DFT results

Crystal	Symmetry	Method	Remark	Formation enthalpy [eV atom⁻¹]
Ru$_{4}$WSc$_{3}$	P4/mmm, No. 123	optB86b-vdW	-	-0.4
MgCd3S3Se	Cm	BEEF-vdW	-	-0.9
PtHfSr$_{2}$O$_{6}$	C2/m, No. 12	WC	doubtful: it includes the strain energy of another functional's geometry	-2.6
ordered Ga$_{0.5}$Al$_{0.5}$As$_{0.5}$P$_{0.25}$Sb$_{0.25}$	P2, No. 3	r2SCAN+SOC	-	-0.4
Hf$_{3}$MgN	Pm$\bar{3}$m, No. 221	PBEsol	-	-0.8
Ti3AuN2	P63/mmc	LDA	doubtful: it includes the strain energy of another functional's geometry	-1.6
Zn$_{2}$Pt$_{2}$CuLa	Cccm, No. 66	HSE06	-	-0.8
Pd$_{2}$PtSi$_{2}$	P4/mbm, No. 127	OFR2	doubtful: it includes the strain energy of another functional's geometry	-0.5
ZnCd$_{5}$Se$_{3}$Te$_{3}$	P3m1, No. 156	HSE06	doubtful: it includes the strain energy of another functional's geometry	-0.7
Pd$_{3}$Cs$_{2}$Se$_{4}$	Fmmm, No. 69	LDA	doubtful: it includes the strain energy of another functional's geometry	-0.7
AlZnCuNi	P4mm, No. 99	SCAN	-	-0.4
RuBaSb	P4/nmm, No. 129	r2SCAN	-	-0.6
SrBaNCl	R3m, No. 160	PET-MAD-S 1.6 (machine-learned potential)	-	-1.7
NiVSrAs$_{2}$	I$\bar{4}$m2, No. 119	MACE-MPA-0 (machine-learned potential)	-	-0.7
TlRb$_{4}$F$_{5}$	I4, No. 79	PBEsol	-	-2.5
BeCdSSe	Cm, No. 8	TM	doubtful: it includes the strain energy of another functional's geometry	-0.6
B$_{4}$N$_{3}$P	P3m1, No. 156	HSE06	doubtful: it includes the strain energy of another functional's geometry	-0.6
IrAlO4	I41md	HSE06	-	-1.7
TiV3Mo2Ru2N4	C2	TPSS	doubtful: it includes the strain energy of another functional's geometry	-0.5
CaLaAgCu	F-43m	LDA	-	-0.2
Al4HfZrN4	P2/m	HSE06+D3(BJ)	-	-1.1
ordered In$_{0.6}$Al$_{0.4}$As	I$\bar{4}$m2, No. 119	r2SCAN+D4	-	-0.5
CdIn2SnO6	R-3	r2SCAN	-	-1.7
Ga$_{4}$BAs$_{5}$	R3m, No. 160	PBEsol	-	-0.1